Crystal	Space group	Case	Theory	Remark	Result
GeNiSc	Pnma, No. 62	-	r2SCAN	-	maximum phonon frequency 293 cm^-1; mean vibrational frequency 185 cm^-1; T$_{D}$ derived from the average phonon frequency 354 K; largest phonon band gap 0 cm^-1; zero-point energy (ZPE) 34.3 meV/atom; c$_{V}$(298 K) 0.395 J/g·K
As$_{2}$Ru$_{3}$Ti$_{2}$	R3m, No. 160	-	r2SCAN	-	stiffness matrix element C$_{11}$ 342 GPa; stiffness matrix element C$_{12}$ 147 GPa; stiffness matrix element C$_{13}$ 147 GPa; stiffness matrix element C$_{33}$ 314 GPa; stiffness matrix element C$_{44}$ 77.8 GPa; stiffness matrix element C$_{14}$ -2.0 GPa
Al$_{2}$MgS$_{2}$Se$_{2}$	R$\bar{3}$m, No. 166	-	r2SCAN+rVV10	-	volume per atom 22.4 Å³ per atom
NdZnAsO	P4/nmm	at 300 K	r2SCAN	-	cubic anharmonicity of the forces at classical thermal amplitudes as a percentage of the harmonic term 18; percentage of the inverse lifetime of heat-carrying phonons due to four-phonon collisions 8; percentage of lattice thermal conductivity from wave-like tunnelling 2
alpha-O$_{5}$TiY$_{2}$	-	-	r2SCAN	-	square root of the per-axis mean-square displacement (MSD) of Y at 298 K 0.064 Å; square root of the per-axis mean-square displacement (MSD) of Ti at 298 K 0.059 Å; square root of the per-axis mean-square displacement (MSD) of O at 298 K 0.078 Å
BeMgS$_{2}$	Cm, No. 8	-	r2SCAN	signs depend on the cell's orientation	piezoelectric stress coefficient e$_{31}$ -0.03 C/m²; piezoelectric stress coefficient e$_{32}$ -0.02 C/m²; piezoelectric stress coefficient e$_{33}$ 0.01 C/m²; piezoelectric stress coefficient e$_{35}$ -0.08 C/m²
P$_{2}$V	C2/m, No. 12	-	r2SCAN + spin-orbit coupling	The undoped crystal's own electrons and holes change the coefficient by 10 μV/K or more up to 10²¹ per cm³ at 300 K, up to 10²¹ at 600 K and up to 10²¹ at 900 K, and the second set's often at heavier doping and lower temperature too. Those values, of which some even have their sign reversed, hang on the overlap, and on giving electrons and holes the same relaxation time. r2SCAN can close a real gap. HSE06 gives these bands no gap	undoped conductivity-to-relaxation-time ratio in the third most conductive principal direction at 300 K 17 ×10¹⁸ per Ω m s; undoped conductivity-to-relaxation-time ratio in the third most conductive principal direction at 600 K 24 ×10¹⁸ per Ω m s; undoped conductivity-to-relaxation-time ratio in the third most conductive principal direction at 900 K 33 ×10¹⁸ per Ω m s
chalcopyrite GaLiTe$_{2}$	I$\bar{4}$2d, No. 122	mobile holes (h⁺)	HSE06 + spin-orbit coupling	-	peak thermoelectric power factor per relaxation time at 300 K 6.0 ×10¹⁰ W/(m K² s); peak thermoelectric power factor per relaxation time at 600 K 20 ×10¹⁰ W/(m K² s); peak thermoelectric power factor per relaxation time at 900 K 35 ×10¹⁰ W/(m K² s)
NiAs-type MgSe	P63/mmc	electrons	r2SCAN + spin-orbit coupling	-	S (900 K, doping 1e+18 cm⁻³) -619 μV/K; S (900 K, doping 1e+19 cm⁻³) -423 μV/K; S (900 K, doping 1e+20 cm⁻³) -243 μV/K; S (900 K, doping 1e+21 cm⁻³) -117 μV/K
P$_{3}$Sr$_{2}$Zn$_{2}$	C2/m, No. 12	-	r2SCAN	-	E$_{f}$ -0.95 eV atom⁻¹
GeS	P2$_{1}$/m, No. 11	free carriers (electrons)	r2SCAN + spin-orbit coupling	The undoped crystal's own electrons and holes change the coefficient by 10 μV/K or more up to 10¹⁹ per cm³ at 600 K and up to 10¹⁹ at 900 K, and the second set's often at heavier doping and lower temperature too. Those values hang on the gap, and on giving electrons and holes the same relaxation time. r2SCAN usually makes a gap too narrow. HSE06 gives these bands a gap of 0.47 eV	S (600 K, doping 1e+18 cm⁻³) -93 μV/K; S (600 K, doping 1e+19 cm⁻³) -215 μV/K; S (600 K, doping 1e+20 cm⁻³) -86 μV/K
MnTi(PO4)2	P21/m	at 600 K	r2SCAN+U	-	κ$_{L}$ ∥ a (within one 100 nm grain) 2.4 W m⁻¹ K⁻¹; lattice thermal conductivity κ$_{L}$ of an individual 100 nm crystallite along the b axis 2.5 W m⁻¹ K⁻¹; intragranular κ$_{lat}$ along the c axis (grain size 100 nm) 2.4 W m⁻¹ K⁻¹
O3-NaRhO2	R-3m	electrons	HSE06 + spin-orbit coupling	-	peak thermoelectric power factor per relaxation time at 300 K 24 ×10¹⁰ W/(m K² s); peak thermoelectric power factor per relaxation time at 600 K 63 ×10¹⁰ W/(m K² s); peak thermoelectric power factor per relaxation time at 900 K 93 ×10¹⁰ W/(m K² s)
AuInNb$_{4}$	Cmmm, No. 65	-	r2SCAN	-	a-axis resistivity at 300 K 15 μΩ cm; 300 K resistivity in the b direction 31 μΩ cm; ρ (I ∥ c) at 300 K 20 μΩ cm
O$_{8}$SrV$_{2}$Zr	P$\bar{3}$m1, No. 164	-	r2SCAN	has imaginary modes; without LO-TO splitting	ω$_{max}$(Γ) 981 cm^-1
As$_{2}$BaCaMg	Cmc2$_{1}$, No. 36	at a temperature of 300 K	r2SCAN+rVV10	-	phonon frequency below which 50% of the heat is carried for a grain size of 100 nm 58 cm^-1; phonon frequency below which 90% of the heat is carried for a grain size of 100 nm 137 cm^-1
Ba$_{3}$MgMo$_{2}$O$_{9}$	C2, No. 5	-	r2SCAN+U and HSE06	-	stiffness matrix element C$_{46}$ -6.6 GPa
Ga$_{2}$Hf	I4$_{1}$/amd, No. 141	-	r2SCAN	-	median phonon energy weighted by contribution to the resistivity at 77 K 13 meV
AuBiNa$_{2}$	Cmcm, No. 63	-	r2SCAN + spin-orbit coupling	The undoped crystal's own electrons and holes change the coefficient by 10 μV/K or more up to 10¹⁸ per cm³ at 300 K, up to 10¹⁹ at 600 K and up to 10²⁰ at 900 K, and the second set's often at heavier doping and lower temperature too. Those values hang on the gap, and on giving electrons and holes the same relaxation time. r2SCAN usually makes a gap too narrow. HSE06 gives these bands a gap of 0.39 eV	Seebeck coefficient S of the undoped material at 300 K 103 μV/K; Seebeck coefficient S of the undoped material at 600 K 32 μV/K; Seebeck coefficient S of the undoped material at 900 K 0 μV/K
Ga4AlSb5	R3m	at 300 K	r2SCAN+rVV10	-	cubic anharmonicity of the forces at classical thermal amplitudes as a percentage of the harmonic term 17; percentage of the inverse lifetime of heat-carrying phonons due to four-phonon collisions 22; percentage of lattice thermal conductivity from wave-like tunnelling 0.00
O$_{8}$Se$_{2}$SrTl$_{2}$	R$\bar{3}$m, No. 166	mobile holes (h⁺)	r2SCAN + spin-orbit coupling	-	peak thermoelectric power factor per relaxation time at 300 K 25 ×10¹⁰ W/(m K² s); peak thermoelectric power factor per relaxation time at 600 K 33 ×10¹⁰ W/(m K² s); peak thermoelectric power factor per relaxation time at 900 K 33 ×10¹⁰ W/(m K² s)
B$_{4}$C$_{3}$Ni$_{4}$Y$_{3}$	I4/mmm, No. 139	-	r2SCAN	-	T$_{c}$ assuming an effective Coulomb repulsion μ* of 0.10 0.24 K; T$_{c}$ assuming an effective Coulomb repulsion μ* of 0.16 0.00 K
Ba$_{2}$BrInO$_{3}$	P4/nmm, No. 129	at a temperature of 300 K	r2SCAN	-	phonon frequency below which 50% of the heat is carried for a grain size of 100 nm 66 cm^-1; phonon frequency below which 90% of the heat is carried for a grain size of 100 nm 339 cm^-1
Na5Er4Si4O16F	I-4	-	r2SCAN	without LO-TO splitting	ω$_{max}$(Γ) 984 cm^-1